{"compound": "gallium dopant occupying germanium site 4 in atomic plane 2, surrounded by 1 Ti, 3 Ge and 1 Si atoms, in sample 4 of the interface between Si0.5Ge0.5 and amorphous Ti0.33(Si,Ge)0.67", "method": "r2SCAN", "dopant-induced volume change [Å^3]": -0.947, "energy left over after taking out the dopant atom [eV]": 0.00060, "absolute value of the volume change that persists after the dopant is removed [Å^3]": 0.13}
{"compound": "O hopping along Si³⁺-AlH(for O)-Ge(for Si⁴⁺) at a Si(110)/SiO2 interface, model C (across 12: Si-O-Si 136°)", "method": "PET-MAD (a learned potential)", "E_final − E_initial for the jump [eV]": -0.520}
{"compound": "(11-23) grain boundary in ruthenium doped interstitially with carbon at position 1", "method": "r2SCAN", "segregation energy per defect [eV]": -1.23, "GB energy [J/m2]": 1.16, "excess volume V_ex [Å]": 0.458, "RA product [fΩ m²]": 0.678}
{"compound": "Se migrating via a Si⁴⁺-N-Si⁴⁺ linkage, with N on the O site, in model B of amorphous SiO2 strained by -2.1% (across linkage 1, Si-O-Si 114°)", "method": "HSE06 (VASP, on a learned potential's structure)", "migration energy [eV]": 0.55}